First-principles data

first intermediate along the Si–N bond-breaking pathway for Si(NH2)2F-NHSiH3 (SiN_x cluster model) + H2SO4 in water, 3 further explicit waters, etchant at 1 mol/L, its parts already together, associative path; at this point: adduct / ωB97M-V/SMD//B3LYP-D4 / Wiberg bond order (WBO) of the silicon–nitrogen bond to the leaving group: 0.82 / intrinsic atomic orbital partial charge on the central silicon atom: 1.83 e / IAO-derived partial atomic charge on the N being displaced: -1.18 e / WBI(Si–O, new bond): 0.42
fourth transition state in the aqueous cleavage of the Si-N bond of Si(NH2)2(OH)-NHSiH3 (a cluster model of silicon nitride) by water (helped by H3PO4), 3 further explicit waters, etchant at 1 mol/L, associative path; at this point: H transfer / ωB97M-V/SMD//B3LYP-D4 / Wiberg bond order (WBO) of the silicon–nitrogen bond to the leaving group: 0.63 / intrinsic atomic orbital partial charge on the central silicon atom: 1.75 e / IAO-derived partial atomic charge on the N being displaced: -1.15 e
first intermediate in the aqueous cleavage of the Si-N bond of Si(NHSiH3)2(OH)-NHSiH3 (a cluster model of silicon nitride) by H3PO4 with H3O⁺, 3 further explicit waters, etchant at 1 mol/L, its parts already together, associative path; at this point: adduct / ωB97M-V/SMD//B3LYP-D4 / Wiberg bond order (WBO) of the silicon–nitrogen bond to the leaving group: 0.81 / intrinsic atomic orbital partial charge on the central silicon atom: 1.75 e / IAO-derived partial atomic charge on the N being displaced: -1.17 e
third intermediate in the aqueous cleavage of the Si-N bond of Si(NH2)3-N(SiH3)2 (a cluster model of silicon nitride) by HF with H3PO4, 3 further explicit waters, etchant at 1 mol/L, its parts already together, associative path; at this point: adduct / ωB97M-V/SMD//B3LYP-D4 / Wiberg bond order (WBO) of the silicon–nitrogen bond to the leaving group: 0.63 / intrinsic atomic orbital partial charge on the central silicon atom: 1.76 e / IAO-derived partial atomic charge on the N being displaced: -1.32 e
fourth intermediate in the aqueous cleavage of the Si-N bond of Si(NHSiH3)2(NH2)-NH2 (a cluster model of silicon nitride) by water (helped by H2PO4⁻), 3 further explicit waters, etchant at 1 mol/L, associative path; at this point: adduct / ωB97M-V/SMD//B3LYP-D4 / Wiberg bond order (WBO) of the silicon–nitrogen bond to the leaving group: 0.40 / intrinsic atomic orbital partial charge on the central silicon atom: 1.70 e / IAO-derived partial atomic charge on the N being displaced: -0.74 e
second transition state in the aqueous cleavage of the Si-N bond of SiF-NH at a corner of the cage Si4(NH)6, whose other corners bear H (a cluster model of silicon nitride) by water (helped by H3PO4), 3 further explicit waters, etchant at 1 mol/L, associative path; at this point: H transfer / ωB97M-V/SMD//B3LYP-D4 / Wiberg bond order (WBO) of the silicon–nitrogen bond to the leaving group: 0.78 / intrinsic atomic orbital partial charge on the central silicon atom: 1.81 e / IAO-derived partial atomic charge on the N being displaced: -1.19 e
TS1 for HF-assisted Si–N hydrolysis of SiF3-N(SiH3)2 (Si3N4 cluster model) in water, 3 further explicit waters, etchant at 1 mol/L, associative path; at this point: Si-F forms and H transfer / ωB97M-V/SMD//B3LYP-D4 / Wiberg bond order (WBO) of the silicon–nitrogen bond to the leaving group: 0.82 / intrinsic atomic orbital partial charge on the central silicon atom: 2.04 e / IAO-derived partial atomic charge on the N being displaced: -1.35 e / Wiberg bond order (WBO) of the forming silicon–fluorine bond: 0.11
the ninth transition state in the aqueous cleavage of the Si-N bond of Si(NH2)3-NHSi(CH3)3 (a cluster model of SiCN) by H3PO4, 3 further explicit waters, etchant at 1 mol/L, associative path; at this point: Si-N breaks / ωB97M-V/SMD//B3LYP-D4 / Wiberg bond order (WBO) of the silicon–nitrogen bond to the leaving group: 0.07 / intrinsic atomic orbital partial charge on the central silicon atom: 1.78 e / IAO-derived partial atomic charge on the N being displaced: -1.01 e
IM2 along the aqueous-phase pathway for Si–N bond breaking by the HF2⁻ anion in the SiF3-NHSi(OH)3 cluster model of silicon nitride, 3 further explicit waters, etchant at 1 mol/L, associative path; at this point: adduct / ωB97M-V/SMD//B3LYP-D4 / Wiberg bond order (WBO) of the silicon–nitrogen bond to the leaving group: 0.48 / intrinsic atomic orbital partial charge on the central silicon atom: 2.06 e / IAO-derived partial atomic charge on the N being displaced: -0.99 e
first intermediate of aqueous Si-N bond cleavage by H2O, assisted by H2SO4, in Si(NH2)3-NHSiH3 (silicon nitride cluster model), 3 further explicit waters, etchant at 1 mol/L, its parts already together, associative path; at this point: adduct / ωB97M-V/SMD//B3LYP-D4 / Wiberg bond order (WBO) of the silicon–nitrogen bond to the leaving group: 0.80 / intrinsic atomic orbital partial charge on the central silicon atom: 1.73 e / IAO-derived partial atomic charge on the N being displaced: -1.18 e / WBI(Si–O, new bond): 0.45
eighth transition state in the aqueous cleavage of the Si-N bond of Si(NH2)2(OH)-NHSiH3 (a cluster model of silicon nitride) by water (helped by H2PO4⁻), 3 further explicit waters, etchant at 1 mol/L, associative path; at this point: Si-N breaks / ωB97M-V/SMD//B3LYP-D4 / Wiberg bond order (WBO) of the silicon–nitrogen bond to the leaving group: 0.18 / intrinsic atomic orbital partial charge on the central silicon atom: 1.82 e / IAO-derived partial atomic charge on the N being displaced: -0.98 e
third transition state in the aqueous cleavage of the Si-N bond of Si(NH2)2F-NHSiH3 (a cluster model of silicon nitride) by HF with acetic acid, 3 further explicit waters, etchant at 1 mol/L, its parts already together, associative path; at this point: Si-O forms / ωB97M-V/SMD//B3LYP-D4 / Wiberg bond order (WBO) of the silicon–nitrogen bond to the leaving group: 0.78 / intrinsic atomic orbital partial charge on the central silicon atom: 1.90 e / IAO-derived partial atomic charge on the N being displaced: -1.20 e / Wiberg bond order (WBO) of the forming silicon–oxygen bond: 0.07
intermediate in the aqueous cleavage of the Si-N bond of Si(OH)3-N(CH3)2 (a cluster model of SiCN) by acid hydrolysis with H3O⁺, 3 further explicit waters, etchant at 1 mol/L, associative path; at this point: adduct / ωB97M-V/SMD//B3LYP-D4 / Wiberg bond order (WBO) of the silicon–nitrogen bond to the leaving group: 0.44 / intrinsic atomic orbital partial charge on the central silicon atom: 1.85 e / IAO-derived partial atomic charge on the N being displaced: -0.48 e
third activated complex formed as HCl breaks the Si–N bond of Si(NH2)2F-NHSiH3 (a cluster mimicking silicon nitride) in aqueous solution, 3 further explicit waters, etchant at 1 mol/L, its parts already together, associative path; at this point: H transfer / ωB97M-V/SMD//B3LYP-D4 / Wiberg bond order (WBO) of the silicon–nitrogen bond to the leaving group: 0.62 / intrinsic atomic orbital partial charge on the central silicon atom: 1.83 e / IAO-derived partial atomic charge on the N being displaced: -1.08 e
second transition state in the aqueous cleavage of the Si-N bond of Si(NHSiH3)2F-NHSiH3 (a cluster model of silicon nitride) by HO2⁻ (keeping its O-O bond), 3 further explicit waters, etchant at 1 mol/L, associative path; at this point: H transfer / ωB97M-V/SMD//B3LYP-D4 / Wiberg bond order (WBO) of the silicon–nitrogen bond to the leaving group: 0.55 / intrinsic atomic orbital partial charge on the central silicon atom: 1.78 e / IAO-derived partial atomic charge on the N being displaced: -1.05 e
second intermediate in the aqueous cleavage of the Si-N bond of Si(NH2)2-NH in the ring Si(NH2)2NH(SiH2NH)3 (a cluster model of silicon nitride) by HF, 3 further explicit waters, etchant at 1 mol/L, associative path; at this point: adduct / ωB97M-V/SMD//B3LYP-D4 / Wiberg bond order (WBO) of the silicon–nitrogen bond to the leaving group: 0.52 / intrinsic atomic orbital partial charge on the central silicon atom: 1.76 e / IAO-derived partial atomic charge on the N being displaced: -0.97 e / WBI(Si–F, new bond): 0.44